an O vacancy in an m-HfO2(010) stack contacted on both sides by TiN(001) electrodes (6.5 Å from the electrode's outer plane at interface 1, in the monoclinic HfO2, at a site bonded to 3 Hf, 9.4×10¹³ per cm²) was studied in LAK (remark: one site in one model; not checked against measurements), where its formation energy with EF at the electrode Fermi level, relative to O2 molecules equals 6.50 eV, its ΔE_scav for this O taking an inner N site of the electrode, with the N displaced towards or into the interface, negative if favorable equals 6.76 eV, its oxygen scavenging energy of this site, with the O filling an existing N vacancy of the electrode (negative = favorable) equals 2.06 eV and its energy to move O from this site to the nearer interface (negative if favorable) equals -0.04 eV.